Ni2V2O7 (nickel vanadium oxide) (P2_1/c, No. 14) by r²SCAN+U -> electron mass (at 4° from the normal to the ab plane) 4.1 m_e, electron mass (along b) 11 m_e, electron mass (at 4° from a) 16 m_e
AlAsO4 (P3_121, No. 152) by r2SCAN -> electron mass (in the ab plane) 0.52 m_e, electron mass (along c) 0.49 m_e
BiCoPaO5 (bismuth cobalt protactinium oxide) (C2/c, No. 15) by r²SCAN+U -> electron mass (at 11° from [101]) 1.3 m_e, electron mass (along b) 3.0 m_e, electron mass (at 4° from [10−1]) 6.6 m_e
KInGeO4 (P2_1/m, No. 11) by r2SCAN -> electron mass (along a) 0.33 m_e, electron mass (along b) 0.35 m_e, electron mass (normal to the ab plane) 0.59 m_e
SnGe2O6 (C2/c, No. 15) by r2SCAN -> electron mass (at 8° from the normal to the bc plane) 0.33 m_e, electron mass (along b) 0.36 m_e, electron mass (at 8° from c) 0.38 m_e
Fr2Mg3H8 (C2/m) by r2SCAN -> electron mass (at 12° from [10−1]) 0.41 m_e, electron mass (along b) 0.48 m_e, electron mass (at 29° from the normal to the ab plane) 0.50 m_e
Sr2CaAsN (Imma, No. 74) by r²SCAN+rVV10 -> electron mass (along a) 0.18 m_e, electron mass (along c) 0.23 m_e, electron mass (along b) 0.56 m_e
Sr5CaSb4 (strontium calcium antimonide) (C2/m, No. 12) by r²SCAN+rVV10 -> electron mass (along a) 0.38 m_e, electron mass (along b) 0.51 m_e, electron mass (normal to the ab plane) 0.96 m_e
La2NiMnO6 (lanthanum nickel manganese oxide) (C2/m, No. 12) by r²SCAN+U -> electron mass (along b) 0.91 m_e, electron mass (at 3° from c) 1.1 m_e, electron mass (at 3° from the normal to the bc plane) 1.9 m_e
Na3AsO3S (R3c, No. 161) by r2SCAN -> electron mass (in the ab plane) 0.48 m_e, electron mass (along c) 0.38 m_e
Cs2MgPu2S6 (C2/m) by r²SCAN+rVV10 -> electron mass (along b) 7.5 m_e, electron mass (along a) 12 m_e
Zr3O3N2 (Cmc2_1, No. 36) by r2SCAN -> electron mass (along a) 0.63 m_e, electron mass (along b) 3.0 m_e, electron mass (along c) 6.7 m_e
K2Au2USe4 (potassium gold uranium selenide) (C2/m, No. 12) by r²SCAN+rVV10 -> electron mass (along b) 1.5 m_e, electron mass (at 8° from [10−1]) 1.8 m_e, electron mass (at 29° from [101]) 5.8 m_e
Sr2CaPN (P4/mmm, No. 123) by r2SCAN -> electron mass (in the ab plane) 0.22 m_e, electron mass (along c) 0.49 m_e
K6MgS4 (potassium magnesium sulfide) (P6_3mc, No. 186) by r²SCAN+rVV10 -> electron mass (in the ab plane) 0.46 m_e, electron mass (along c) 0.51 m_e
CsCl2 (I4/mmm) by r²SCAN+rVV10 -> electron mass (in the ab plane) 17 m_e, electron mass (along c) 1.2 m_e
Sr2Ag2US6 (strontium silver uranium sulfide) (C2/m, No. 12) by r²SCAN+rVV10 -> electron mass (along c) 15 m_e
Li3Tl2NiO6 (lithium thallium nickel oxide) (C2/m, No. 12) by r²SCAN+U -> electron mass (at 5° from [10−1]) 2.4 m_e, electron mass (along b) 2.7 m_e, electron mass (along [101]) 5.9 m_e
Cs2CaPaS4 (cesium calcium protactinium sulfide) (P2/m, No. 10) by r²SCAN+rVV10 -> electron mass (at 3° from [101]) 0.55 m_e, electron mass (along b) 0.59 m_e, electron mass (at 6° from [10−1]) 1.8 m_e
SrPtH3 (strontium platinum hydride) (C2/c, No. 15) by r2SCAN -> electron mass (along b) 0.33 m_e, electron mass (at 7° from the normal to the ab plane) 0.40 m_e, electron mass (at 7° from a) 0.74 m_e
VCl2F2 (P2/c, No. 13) by r²SCAN+U+rVV10 -> electron mass (at 3° from [101]) 2.4 m_e, electron mass (along b) 7.0 m_e, electron mass (at 2° from [10−1]) 24 m_e
57R-SiC (R3m, No. 160) by r2SCAN -> electron mass (in the ab plane) 0.34 m_e; vs experiment: SiC (4H, P63mc): electron mass 0.42 m_e (in the basal plane, 298 K)
AgGaSiSe4 (I-4, No. 82) by r²SCAN+rVV10 -> electron mass (in the ab plane) 0.21 m_e, electron mass (along c) 0.31 m_e
Sr3(BH4)3(BO3) (Cmc2_1, No. 36) by r2SCAN -> electron mass (along c) 0.68 m_e, electron mass (along a) 0.81 m_e, electron mass (along b) 1.1 m_e